Computed values

1. decomposition of surface-bound HCOOH to surface-bound CHOH and O on Mo(321) with 2.7 coadsorbed CH2CHCH2 per nm², slab cell with a surface area of 1.11 nm²: optB88-vdW//rev-vdW-DF2 (remark: the same calculation in rev-vdW-DF2 missed its lab check on clean surfaces' barriers; any barrier to entering the layer is left out) ETS − E(gas-phase reactant) -1.51 eV
2. the reaction H2O* → OH* + H* on Ru(0001) precovered with 1.3 dmpd per nm², 1.59 nm² cell, dmpd: 2,4-dimethylpentadienyl: rev-vdW-DF2 (remark: this method missed its lab check on clean surfaces' barriers; any barrier to entering the layer is left out) ETS − E(gas-phase reactant) 0.12 eV
3. the reaction Al(acac)(CH3)2* → Al(acac)(CH3)* + CH3* on Al/Cu-terminated θ-CuAl2(101), acac: acetylacetonate: RPBE//rev-vdW-DF2 ETS − E(gas-phase reactant) 1.34 eV
4. cyclo[C(CH3)(SiI3)CHCHCHCH]* → cyclo[C(CH3)(SiI2)CHCHCHCH]* + I* on the Si-terminated HfSi(210) surface (b < c < a setting): r2SCAN+rVV10//rev-vdW-DF2 (remark: the same calculation in rev-vdW-DF2 missed its lab check; the barrier may be too low, as DFT didn't follow the whole path; it probably has a faster way to split) ETS − E(gas-phase reactant) -2.42 eV
5. reaction Ir(C2H4)2(Cp)* → Ir(C2H4)2* + (Cp)* on Ir(211) precovered with 1.6 (Cp) per nm², slab cell with a surface area of 1.82 nm²: RPBE//rev-vdW-DF2 (remark: the barrier may be too high, as the path starts above the reactants' lowest state; the saddle has no imaginary mode on a rigid slab) ETS − E(gas-phase reactant) 0.71 eV, change in apparent activation energy relative to the clean surface, both measured from the gas phase 3.04 eV
6. the reaction SiCl4* → SiCl3* + Cl* on Si-terminated TaSi2(10-12) precovered with 3.9 N(CH3)2 per nm², 1.53 nm² cell: RPBE//rev-vdW-DF2 (remark: the barrier may be too low, as DFT didn't follow the whole path) ETS − E(gas-phase reactant) 2.18 eV
7. reaction Ru(C6H6)(chd)* → Ru(cyclo[CCHCHCHCHCH])(chd)* + H* on Al-terminated RuAl(100) precovered with 16.1 H per nm², 1.61 nm² cell, chd: 1,3-cyclohexadiene: RPBE//rev-vdW-DF2 (remark: the barrier may be too high, as the path starts above the reactants' lowest state; any barrier to entering the layer is left out) ETS − E(gas-phase reactant) 1.19 eV
8. reaction Co(iPr-dad)2* → Co(iPr-dad)* + iPr-dad* on Co/Si-terminated CoSi(100) precovered with 3.8 I per nm², 1.56 nm² cell, iPr-dad: 1,4-diisopropyl-1,4-diazabutadiene: RPBE//rev-vdW-DF2 (remark: the barrier may be too high, as the path starts above the reactants' lowest state; the search may have missed a lower arrangement of the layer; a lower path may have been missed; any barrier to entering the layer is left out; DFT didn't follow the whole path) ETS − E(gas-phase reactant) 2.89 eV